formula  space group  system  functional  remark  surface energy [J/m²]
Cu2SiS2Se(010) surface  Imm2  5.5 Å thick  HSE06 hybrid DFT  -  0.27
Ti4Co5Ag  P4/mmm  (110) surface, 4.2 Å film  r2SCAN+rVV10  doubtful: it includes the strain energy of another functional's geometry  2.17
La6In2N(111) surface  Fm-3m  11.6 Å thick  PET-OMat-S (machine-learned potential)  -  0.54
Hf2GaN  R-3m  (11-20) surface, 6.4 Å film  r2SCAN meta-GGA  -  2.01
CsHgBrI2(110) surface  P2_1/m  10.2 Å thick  DFT (PBEsol)  -  0.05
CeNbO4  C2/c  (010) surface, 5.6 Å film  SevenNet-l3i5 (machine-learned potential)  -  0.91
Ta2Ni3  P4/nmm  (100) surface, 6.3 Å film  HSEsol  doubtful: it includes the strain energy of another functional's geometry  3.35
Na2MgSnSe4  I-4  (100) surface, 6.9 Å film  DFT-LDA  doubtful: it includes the strain energy of another functional's geometry  0.42